Calculations on Ni4BC (P4/mmm) (using the Ag4BC cell parameters) with DFT-PBEsol yield an average nearest-neighbor distance of 2.376 Å and a mean distance d_avg of the 4 nearest atoms from the Ni site of 2.396 Å.
Calculations on Mn3Si2Al (Cmmm) (using the Mn3Ga2Al cell parameters) with DFT-r2SCAN yield an average nearest-neighbor distance of 2.639 Å and a mean distance d_avg of the 12 nearest atoms from the Si site of 2.665 Å.
Calculations on CuHg2GaTe3S (Cm) (ε_biax = +3.6% in the (001) plane, all other strains zero) with DFT-PBEsol yield an average nearest-neighbor distance of 2.538 Å, a shortest Te–neighbor distance in the first coordination shell of 2.623 Å and a longest Te bond length in the first coordination shell of 2.860 Å.
Calculations on SrPt3In2 (P6/mmm) (using the SrPt3Al2 cell parameters) with DFT-r2SCAN yield an average nearest-neighbor distance of 2.675 Å and a mean distance d_avg of the 6 nearest atoms from the In site of 2.555 Å.
With DFT-r2SCAN, we obtain for YCu3As2 (P-3m1) (using the YCu3P2 cell parameters) an average nearest-neighbor distance of 2.467 Å and a mean distance d_avg of the 3 nearest atoms from the As site of 2.373 Å.
With DFT-r2SCAN, we obtain for Ag2MgGeSe2Te2 (C2) (using the Ag2CdGeSe2Te2 cell parameters) an average nearest-neighbor distance of 2.549 Å and a mean distance d_avg of the 4 nearest atoms from the Mg site of 2.746 Å.
With DFT-r2SCAN, we obtain for LiBa2TiO6 (Fm-3m) (using the LiBa2RuO6 cell parameters) an average nearest-neighbor distance of 2.134 Å and a mean distance d_avg of the 6 nearest atoms from the Ti site of 1.936 Å.
With DFT-r2SCAN, we obtain for Mo4RuAlN2 (P-6m2) (using the Ti4RuAlN2 cell parameters) an average nearest-neighbor distance of 2.258 Å and a mean distance d_avg of the 3 nearest atoms from the Mo site of 2.117 Å.
With DFT-r2SCAN, we obtain for hexagonal indium(III) nitride (ε = +3% along [1-100], all other strain components zero) an average nearest-neighbor distance of 2.185 Å, a shortest N–neighbor distance in the first coordination shell of 2.185 Å and a longest N bond length in the first coordination shell of 2.192 Å.
Calculations on WMoNiAl (F-43m) (using the TaMoNiAl cell parameters) with DFT-r2SCAN yield an average nearest-neighbor distance of 2.670 Å and a mean distance d_avg of the 8 nearest atoms from the W site of 2.670 Å.
With DFT-r2SCAN, we obtain for WV3C4 (Amm2) (using the WSi3C4 cell parameters) an average nearest-neighbor distance of 1.923 Å and a mean distance d_avg of the 4 nearest atoms from the V site of 1.919 Å.
With DFT-r2SCAN, we obtain for PtZn2 (P-3m1) (on the lattice of PtAu2) an average nearest-neighbor distance of 2.728 Å and a mean distance d_avg of the 12 nearest atoms from the Zn site of 2.906 Å.
Calculations on Li2BaSe2 (P-3m1) (using the Li2SrSe2 cell parameters) with DFT-r2SCAN yield an average nearest-neighbor distance of 2.598 Å and a mean distance d_avg of the 6 nearest atoms from the Ba site of 3.170 Å.
With DFT-r2SCAN, we obtain for InGaCdO4 (R3m) (on the lattice of InGaZnO4) an average nearest-neighbor distance of 1.969 Å and a mean distance d_avg of the 4 nearest atoms from the Cd site of 2.093 Å.
Calculations on Ge2SeTe (R3m) (+3% biaxial strain in the (0001) plane, other dimensions held) with rev-vdW-DF2 yield an average nearest-neighbor distance of 2.754 Å, a shortest Te–neighbor distance in the first coordination shell of 2.828 Å and a longest Te bond length in the first coordination shell of 2.828 Å.
With DFT-r2SCAN, we obtain for CrB-type niobium monoboride (+4.5% [001]/[010] shear strain) an average nearest-neighbor distance of 2.117 Å, a shortest B–neighbor distance in the first coordination shell of 1.840 Å and a longest B bond length in the first coordination shell of 1.933 Å.
With DFT-r2SCAN, we obtain for Sc2Rh6B (Fm-3m) (using the Ti2Rh6B cell parameters) an average nearest-neighbor distance of 2.193 Å and a mean distance d_avg of the 12 nearest atoms from the Sc site of 2.771 Å.
With DFT-r2SCAN, we obtain for magnesium tin nitride (I-42d) (ε = +2% along [100], all other strain components zero) an average nearest-neighbor distance of 2.092 Å, a shortest N–neighbor distance in the first coordination shell of 2.085 Å and a longest N bond length in the first coordination shell of 2.111 Å.
With DFT-r2SCAN, we obtain for RhNiCu2 (Fm-3m) (on the lattice of RhNiZn2) an average nearest-neighbor distance of 2.532 Å and a mean distance d_avg of the 8 nearest atoms from the Cu site of 2.532 Å.
With DFT-r2SCAN, we obtain for RhBiSe (P213) (on the lattice of RhSbSe) an average nearest-neighbor distance of 2.557 Å and a mean distance d_avg of the 4 nearest atoms from the Bi site of 2.670 Å.
With DFT-r2SCAN, we obtain for Pd7Al (Fm-3m) (using the Ag7Al cell parameters) an average nearest-neighbor distance of 2.886 Å and a mean distance d_avg of the 12 nearest atoms from the Pd site of 2.886 Å.
With DFT-r2SCAN, we obtain for Cu2InGaS4 (I-4) (on the lattice of Cu2InGaSe4) an average nearest-neighbor distance of 2.222 Å and a mean distance d_avg of the 3 nearest atoms from the S site of 2.352 Å.
With DFT-r2SCAN, we obtain for Lu3Zr (Pm-3m) (using the Sc3Zr cell parameters) an average nearest-neighbor distance of 3.245 Å and a mean distance d_avg of the 12 nearest atoms from the Lu site of 3.245 Å.
Calculations on TiSn2S3Se3 (P3m1) (using the ZrSn2S3Se3 cell parameters) with r²SCAN+D3(BJ) yield an average nearest-neighbor distance of 2.592 Å and a mean distance d_avg of the 6 nearest atoms from the Ti site of 2.548 Å.
With DFT-r2SCAN, we obtain for rutile germanium oxide (+5.4% [001]/[100] shear strain) an average nearest-neighbor distance of 1.851 Å, a shortest O–neighbor distance in the first coordination shell of 1.851 Å and a longest O bond length in the first coordination shell of 1.908 Å.
With DFT-PBEsol, we obtain for Nb2Ru3Co (R-3m) (using the Nb2Fe3Co cell parameters) an average nearest-neighbor distance of 2.483 Å and a mean distance d_avg of the 6 nearest atoms from the Ru site of 2.355 Å.
With DFT-r2SCAN, we obtain for iron(III) vanadate (F222) (using the FeNbO4 cell parameters) an average nearest-neighbor distance of 1.924 Å and a mean distance d_avg of the 6 nearest atoms from the V site of 1.927 Å.
With DFT-r2SCAN, we obtain for VMo5Ge2 (P-4m2) (using the TiMo5Ge2 cell parameters) an average nearest-neighbor distance of 2.529 Å and a mean distance d_avg of the 14 nearest atoms from the V site of 2.867 Å.
Calculations on ZrV2C (Cmcm) (using the NbV2C cell parameters) with DFT-r2SCAN yield an average nearest-neighbor distance of 2.231 Å and a mean distance d_avg of the 15 nearest atoms from the Zr site of 2.780 Å.
With DFT-r2SCAN, we obtain for SrGa2Se2Te2 (Cccm) (using the BaGa2Se2Te2 cell parameters) an average nearest-neighbor distance of 2.647 Å and a mean distance d_avg of the 8 nearest atoms from the Sr site of 3.510 Å.
With DFT-r2SCAN, we obtain for MgCdZn4Se2Te4 (C222) (+1.2% [100]/[010] shear strain) an average nearest-neighbor distance of 2.598 Å, a shortest Zn–neighbor distance in the first coordination shell of 2.515 Å and a longest Zn bond length in the first coordination shell of 2.639 Å.
Calculations on ordered SrSe0.8Te0.2 (Immm) (ε = +3.6% along [001], all other strain components zero) with DFT-r2SCAN yield an average nearest-neighbor distance of 3.180 Å, a shortest Te–neighbor distance in the first coordination shell of 3.189 Å and a longest Te bond length in the first coordination shell of 3.355 Å.